Task: estimate the r2SCAN+rVV10 result for an Y dopant on a Ba site in Ba$_{2}$H$_{3}$NO$_{6}$ in No. 189 (1 of 4 replaced).
Answer: M$_{tot}$ per cell 1 Bohr magnetons and largest atomic spin magnetic moment 0.319 Bohr magnetons

Q: What does r2SCAN meta-GGA give for a neutral Mn vacancy defect in MnRb$_{2}$S$_{2}$ in No. 72 (30-atom host supercell) (remark: not the ground state)?
A: The M$_{tot}$ per cell is 23 Bohr magnetons and the largest atomic spin magnetic moment is 4.132 Bohr magnetons.

Task: estimate the DFT (PBE) result for a neutral Si vacancy defect in rutile-type SiO$_{2}$ (24-atom host supercell) (remark: doubtful: the moment doesn't fit the electron count, so bands are partly filled on this k-mesh).
Answer: M$_{tot}$ per cell 3.343 Bohr magnetons and largest atomic spin magnetic moment 0.436 Bohr magnetons

Q: What does DFT (PBEsol) give for a C dopant on a N site (site 2 of 6) in Al$_{2}$InYSc$_{2}$N$_{6}$ in No. 1 (16.7% C doping) (remark: doubtful: the moment doesn't fit the electron count, so bands are partly filled on this k-mesh)?
A: The M$_{tot}$ per cell is 0.600 Bohr magnetons and the largest atomic spin magnetic moment is 0.158 Bohr magnetons.

Task: estimate the DFT (PBE) result for Cd substituting for Al (site 3 of 3) in Al3GaO6 in Cm (1 in 12).
Answer: M$_{tot}$ per cell 1 Bohr magnetons and largest atomic spin magnetic moment 0.231 Bohr magnetons

Task: estimate the PBEsol+D3 result for an Al dopant on a Sn site in SnMg$_{2}$SiN$_{4}$ in No. 82 (1 of 4 replaced) (remark: doubtful: the moment doesn't fit the electron count, so bands are partly filled on this k-mesh).
Answer: M$_{tot}$ per cell 0.888 Bohr magnetons and largest atomic spin magnetic moment 0.069 Bohr magnetons

Task: estimate the DFT (PBE) result for a neutral Mn vacancy defect (site 1 of 2) in Mn$_{3}$MgTe$_{4}$ in No. 115 (32-atom host supercell).
Answer: M$_{tot}$ per cell 3 Bohr magnetons and largest atomic spin magnetic moment 4.308 Bohr magnetons

Task: estimate the revPBE result for a Ge dopant on a P site in MgBaLi$_{2}$P$_{2}$O$_{8}$ in No. 147 (1 of 6 replaced).
Answer: M$_{tot}$ per cell 1 Bohr magnetons and largest atomic spin magnetic moment 0.459 Bohr magnetons

Task: estimate the DFT (PBEsol) result for a neutral Al vacancy defect in AlCoAg in No. 107 (27-atom host supercell) (remark: doubtful).
Answer: M$_{tot}$ per cell 3.251 Bohr magnetons

Task: estimate the PBEsol+D3 result for a Si dopant on a Sb site (site 3 of 4) in a sheet of Sb$_{6}$SSe$_{4}$Te$_{4}$ (16.7% Si doping) (remark: doubtful).
Answer: M$_{tot}$ per cell 0.220 Bohr magnetons and largest atomic spin magnetic moment 0.030 Bohr magnetons

Task: estimate the LAK result for a neutral N vacancy (site 3 of 3) in In2Ga2N3As in Pm (32-atom cell) (remark: doubtful).
Answer: M$_{tot}$ per cell 0.409 Bohr magnetons and largest atomic spin magnetic moment 0.139 Bohr magnetons

Task: estimate the DFT-LDA result for a neutral Sc vacancy in ScInO3 in R-3 (40-atom cell).
Answer: M$_{tot}$ per cell 3 Bohr magnetons and largest atomic spin magnetic moment 0.524 Bohr magnetons

Q: What does DFT (PBE) give for a neutral N vacancy defect (site 8 of 8) in Al$_{2}$GaInN$_{4}$ in No. 8 (32-atom host supercell) (remark: doubtful)?
A: The M$_{tot}$ per cell is 0.100 Bohr magnetons and the largest atomic spin magnetic moment is 0.005 Bohr magnetons.

Task: estimate the DFT (PBE) result for a neutral B vacancy defect in Al$_{3}$BP$_{4}$ in No. 8 (32-atom host supercell) (remark: doubtful: the moment doesn't fit the electron count, so bands are partly filled on this k-mesh).
Answer: M$_{tot}$ per cell 0.830 Bohr magnetons and largest atomic spin magnetic moment 0.127 Bohr magnetons

Q: What does DFT (PBEsol) give for a neutral Y vacancy defect in InSc$_{2}$YN$_{4}$ in No. 139 (32-atom host supercell) (remark: doubtful: the moment doesn't fit the electron count, so bands are partly filled on this k-mesh)?
A: The M$_{tot}$ per cell is 1.532 Bohr magnetons and the largest atomic spin magnetic moment is 0.210 Bohr magnetons.

Task: estimate the HSE06 hybrid DFT result for Nb substituting for Ti in HfTiO4 in I-4m2 (under -1.6% of biaxial strain in the (001) plane, 1 in 5) (remark: doubtful).
Answer: M$_{tot}$ per cell 0.500 Bohr magnetons and largest atomic spin magnetic moment 0.138 Bohr magnetons